Simulation summary

| crystal | space group | case | theory | remark | result |
|---|---|---|---|---|---|
| Sn3Ge4C | P3m1 | - | r2SCAN | - | cell volume per atom 24.0 Å³ per atom |
| GaAlNP | Pmc21 | (110) surface, 12.1 Å film | r2SCAN+D3(BJ)-ATM | - | valence band maximum below the vacuum level 5.44 eV |
| hexagonal Na3Ba3PBi2 | P-62m, No. 189 | - | MACE-MPA-0 (machine-learned potential) | - | lowest Γ-point phonon frequency excluding acoustic modes (imaginary reported as negative) 64.92 cm^-1 |
| trigonal NaFeO6I(11-20) surface | P312, No. 149 | slab thickness = 5.0 Å | vdW-DF2 | doubtful | conduction band minimum below the vacuum level 6.27 eV |
| monoclinic Sr2FeAs2O6 | C2/m, No. 12 | neutral O_{i}, calculated in a cell of 33 atoms | r2SCAN | - | net magnetic moment of the simulation cell (spin only) 12 Bohr magnetons; max. atomic spin moment m_s 3.503 Bohr magnetons |
| rhombohedral Ti3Hf2C2N3 | R-3m, No. 166 | - | PBEsol | - | N(E) within ~0.4 eV of E_F 0.313 states/eV per atom |
| rhombohedral Sc4HfN4(10-11) surface | R-3m, No. 166 | slab thickness = 5.5 Å | PBEsol | - | N(E) within ~0.2 eV of E_F 0.725 states/eV per atom |
| NbVCo2 | P4/mmm | - | PBEsol | without LO-TO splitting | highest phonon wavenumber at q = 0 (without LO–TO splitting) 264 cm^-1 |